First-principles data

Q: What does DFT (r2SCAN) give for In1 Sn1 (Cmmm, no. 65)?
A: The energy of formation is 0.1 eV/atom.

Task: estimate the DFT (r2SCAN) result for Sc3Hf2In3 (Immm).
Answer: electrons per atom (filled shells, In 5p) 2.5 and band centre from the Fermi level (filled shells, In 5p) -2.43 eV

Q: What does DFT (r2SCAN) give for C1 Ga1 Ta1 V1 (P-3m1, no. 164)?
A: The states at Fermi level with spin-orbit coupling is 0.49 per eV per atom.

Q: What does DFT (r2SCAN) give for As1 Ir1 Sr1 (P213, no. 198)?
A: The energy of formation is -0.9 eV/atom.